Calculated properties

crystal & case & theory & remark & E(separated products) − E(separated reactants) [eV] \\
\hline
an N dangling bond (backed by two Si) near the interface of Si3N4 on the polar faces of GaN & 5.5 Å into the amorphous Si3N4 from interface 1, the Ga face, (0001), of GaN against Si3N4, total charge 0, reaction: N• + H2 → N-H + H & r2SCAN+rVV10 & one path at one site in one model; not checked against measurements & -0.02 \\